DFT results

crystal  case  functional  remark  removal energy (at the easiest site found, with any ligands taken from the surface) [eV]
Si(100)-p(2×2) + 6.8 HCl/nm², adsorbed on the bare buckled-dimer surface  removal of one surface atom as SiCl3(g), cell area 1.18 nm²  HSE06//r2SCAN+rVV10  not checked against measurements; a rebuilt layer, which a real surface needn't reach; an upper bound  2.71